{"compound": "LiZn2Ta2F15", "space_group": "P2/c", "method": "HSE06", "calculated electronic band gap Eg with SOC included [eV]": 6.55}
{"compound": "Gd5Si3", "space_group": "P63/mcm", "method": "r²SCAN", "largest local moment [Bohr magnetons]": 7.32, "net magnetization [T]": 2.17, "Fermi-level spin polarization magnitude [%]": 92, "E(lowest non-FM order) − E(FM) [meV per magnetic atom]": 34}